HISS gives rhombohedral potassium hexafluorobismuthate (R-3) a bulk modulus of 12 GPa. vdW-DF-C09 gives cubic MgIrNiGa (F-43m) a bulk modulus of 172 GPa.